Calculated properties

PBEsol predicts that a (112̄0)-oriented surface of GaAlNP (P3m1) (5.2 Å slab) has an E_vac − E_VBM of 5.43 eV.
rev-vdW-DF2 gives a (100)-oriented surface of ordered Cd₀.₈Hg₀.₂Te (I4̄m2) (4.6 Å slab) an E_vac − E_VBM of 5.35 eV.
r2SCAN+D3(BJ) gives a sheet of ThNI (thorium nitride iodide) (P4/nmm) (1L) an E_vac − E_VBM of 6.18 eV.
HSE06 gives a (110)-oriented surface of ZrSnTe₄ (Imma) (8.4 Å slab) (remark: doubtful: this k-mesh is coarse for a metal) an E_vac − E_VBM of 5.72 eV.
LDA gives a (100)-oriented surface of Cd₆SSe₄Te (C2) (6.5 Å slab) an E_vac − E_VBM of 5.70 eV.
r2SCAN predicts that a (110)-oriented surface of Cs₂NaTiF₆ (Fm3̄m) (12.3 Å slab) has an E_vac − E_VBM of 2.69 eV.
r2SCAN predicts that a (010)-oriented surface of LiNd₂O₃H (Immm) (5.5 Å slab) has an E_vac − E_VBM of 3.37 eV.
r2SCAN predicts that a (010)-oriented surface of CaTiF₆ (calcium hexafluorotitanate) (C2/m) (11.6 Å slab) has an E_vac − E_VBM of 9.16 eV.